According to r²SCAN molecular dynamics, the recoil ejection of Al from the surface of initially adsorbate-free Al(111) slab with O added at an areal density of 3.6 nm⁻² (single MD trajectory, 6.779 eV outward normal recoil of Al (6 Al-Al, 2 Al-O surface bonds, depth 0.61 Å below the top atom), cell area 0.83 nm², 0 K) has an E<sub>kin</sub>,⊥ of the Al atom at 7.82 fs of 6.41 eV, an E<sub>kin</sub>,⊥ of the Al atom at 15.87 fs of 6.01 eV, an E<sub>kin</sub>,⊥ of the Al atom at 22.83 fs of 5.39 eV, an E<sub>kin</sub>,⊥ of the Al atom at 31.91 fs of 4.30 eV, an E<sub>kin</sub>,⊥ of the Al atom at 42.25 fs of 3.17 eV and an E<sub>kin</sub>,⊥ of the Al atom at 52.24 fs of 2.33 eV.
At the HSE06 on r²SCAN+rVV10 geometries level, wurtzite-type GaN with beryllium substituted on 8.33% and tin on 8.33% of the cation sites (stress-free, one Ga<sub>40</sub>Be<sub>4</sub>Sn<sub>4</sub>N<sub>48</sub> SQS, most favourable unconstrained ferroelectric reversal path identified in a cell of 48 f.u.) shows a theoretical band gap E<sub>g</sub> (at the transition state) of 2.6 eV.
According to harmonic transition-state theory on r²SCAN+rVV10//rev-vdW-DF2, the reaction SiH3Cl* → SiH3* + Cl* on Si-terminated PtSi(011) (axes b < a < c) precovered with 17.7 Pt per nm² (1.58 nm² cell) (remark: the same calculation in rev-vdW-DF2 missed its lab check on clean surfaces' barriers; the path may rise further; only an estimate, as no saddle converged; further bonds break past the saddle) has a log10 of the fraction of gas-phase collisions with the surface that lead to reaction at 300 °C of 0.0.
At the HSE06 on r²SCAN geometries level, a Zn atom (neighbours O at 1.97, 2.00 and 2.02 Å; H at 1.69 Å; nearest metal Zn at 2.91 Å; 1.69 Å from the defect) at an O vacancy holding one H (charge -1; as H on metal; the missing O was bonded to 2 Ga and 2 Zn; nearest metals Ga at 1.8 Å, Zn at 2.1 Å, Zn at 2.1 Å, Ga at 2.4 Å and Ga at 3.3 Å) in amorphous Ga-Zn oxide (Ga:Zn = 2:1) (remark: such values missed their lab check; a learned potential made the glass; metals trap two of the electrons; includes a lasting rearrangement of the glass) shows a zinc-67 quadrupolar coupling C_Q of -16.4 MHz and a quadrupolar asymmetry of 0.63.
At the RPBE on rescaled r²SCAN geometries level, O bound to the Ti vacancy in tetragonal TiTaN<sub>2</sub> (#141) (remark: not checked against measurements; the real crystal is probably full of vacancies, unlike this ideal one) shows a log10 of the vacancy-to-host-atom ratio at which half of the oxygen is trapped at 100 °C of -12.9, a log10 of the vacancy-to-host-atom ratio at which half of the oxygen is trapped at 400 °C of -7.6 and a log10 of the vacancy-to-host-atom ratio at which half of the oxygen is trapped at 800 °C of -5.1.
At the r²SCAN+rVV10 level, a Si atom (in Cl4Si2; bonded to 2 Cl and Si, and to O of the surface; Si-Cl 2.05 to 2.09 Å, Si-Si 2.36 Å, Si-surface O 1.64 Å) of reacted Si2Cl6 (split into Cl4Si2 (on O) and 2 × Cl (on Ga)) on adsorbate-free β-Ga<sub>2</sub>O<sub>3</sub>(010) (adsorbate coverage of 0.73 per nm²) (remark: the surface is metastable, as it has a lower form; other products may be lower) shows a Δz above the uppermost heavy atom of the adsorbate-free surface of 2.0 Å.
At the r²SCAN on r²SCAN+rVV10 geometries level, a surface Ti atom (bonded to H and 8 Si; level with the adsorbate-free surface's top heavy atom) beside intact adsorbed SiH3Cl on bare C54-phase TiSi<sub>2</sub>(001) (adsorbate coverage of 0.64 per nm²) (remark: the thin slab distorts; the surface is metastable, as it has a lower form; at best metastable, as a reacted form is lower) shows an initial-state Bader charge of Ti (no core hole) of 1.29 e and a final-state partial charge on Ti from Bader analysis, including the charge of the core hole of 0.89 e.
At the optB88-vdW//rev-vdW-DF2 level, the elementary step Al(C2H5)2* + RuCl2(CO)3* → Al(C2H5)2Cl* + RuCl(CO)3* on Al/Ru-terminated RuAl(110) (remark: the same calculation in rev-vdW-DF2 missed its lab check; a much lower path may exist; only an estimate, as no saddle converged) shows a reaction barrier referenced to the separately adsorbed reactants of 1.13 eV.